Computed values

TM gives BaCrO4 in No. 88 (-1.5% [100] uniaxial strain) a calculated smallest direct gap of 2.614 eV. As measured, unstrained BaCrO4 (Pnma) has a band gap of 2.63 eV.